Simulation summary

Al2S2Se in I4_1md, No. 109 / DFT-LDA / directionally averaged hole effective mass (harmonic mean) 1.795 mₑ
ordered AlSe0.5S0.5 in R3m, No. 160 / rev-vdW-DF2 / directionally averaged hole effective mass (harmonic mean) 0.505 mₑ / Voigt–Reuss–Hill shear modulus 19.50 GPa / Young's modulus E in the Hill approximation 48.64 GPa / elastic stiffness c11 100.5 GPa / elastic stiffness c12 26.64 GPa
BaMg7O8 in P-6m2, No. 187 / AM05 / directionally averaged hole effective mass (harmonic mean) 1.276 mₑ
CdAlPSe in R3m, No. 160 / TPSS / directionally averaged hole effective mass (harmonic mean) 0.320 mₑ
GaClBrI in P2_1/m, No. 11 / DFT-LDA (remark: doubtful) / directionally averaged hole effective mass (harmonic mean) 1.853 mₑ
In2CS in I-42d, No. 122 / r2SCAN meta-GGA / directionally averaged hole effective mass (harmonic mean) 0.216 mₑ
BaO4IBr in Aea2 / DFT (PBEsol) / directionally averaged hole effective mass (harmonic mean) 1.338 mₑ / highest zone-center phonon frequency of the computed cell 729.6 1/cm
Ca3Nb2O8 in R-3m, No. 166 / vdW-DF2 (remark: doubtful) / directionally averaged hole effective mass (harmonic mean) 2.813 mₑ
Ga2Si2O7 in C2/m, No. 12 / r2SCAN meta-GGA (remark: doubtful) / directionally averaged hole effective mass (harmonic mean) 1.597 mₑ
CaZn4Se4Te in Imm2, No. 44 / r2SCAN meta-GGA / directionally averaged hole effective mass (harmonic mean) 0.675 mₑ
Pb7Se6Te in R3m, No. 160 / TASK / directionally averaged hole effective mass (harmonic mean) 0.970 mₑ
Ca2PbSnO6 in P21/c / DFT (PBEsol) (remark: doubtful) / directionally averaged hole effective mass (harmonic mean) 2.681 mₑ
Fr2KYCl6 in Fm-3m, No. 225 / LDA+SOC (remark: doubtful) / directionally averaged hole effective mass (harmonic mean) 2.182 mₑ
Mg3HfTi2Ir3Ga3 in Imm2, No. 44 / revTPSS (remark: doubtful) / directionally averaged hole effective mass (harmonic mean) 0.647 mₑ
Ag2ScAlO4 in P-3m1, No. 164, (1+1) SL / DFT (PBEsol) (remark: doubtful) / directionally averaged hole effective mass (harmonic mean) 0.719 mₑ
ordered Cs0.5Rb0.5H2As in Pm, No. 6 / optPBE-vdW / directionally averaged hole effective mass (harmonic mean) 0.583 mₑ